{"formula": "Ta2BTe2", "sg": "#166", "xc": "r2SCAN meta-GGA", "ΔEf [eV atom⁻¹]": -0.46}
{"formula": "TcO2·2H2O", "sg": "C2/c", "xc": "r2SCAN meta-GGA", "ΔEf [eV atom⁻¹]": -1.17}
{"formula": "BaTiF6", "sg": "#132", "xc": "r2SCAN meta-GGA", "ΔEf [eV atom⁻¹]": -3.93}
{"formula": "NaCeSe2", "sg": "#166", "xc": "DFT (PBE)", "ΔEf [eV atom⁻¹]": -1.64}
{"formula": "Cs2Tl4Se3", "sg": "#12", "xc": "r2SCAN+rVV10", "ΔEf [eV atom⁻¹]": -0.74}
{"formula": "Sc2Pt5In4", "sg": "#123", "xc": "r2SCAN meta-GGA", "ΔEf [eV atom⁻¹]": -0.85}
{"formula": "B2 YbMg", "case": "spin-unpolarized", "xc": "DFT (PBE)", "ΔEf [eV atom⁻¹]": -0.08}
{"formula": "MoO2(SeO3)", "sg": "#14", "xc": "r2SCAN+U", "ΔEf [eV atom⁻¹]": -1.41}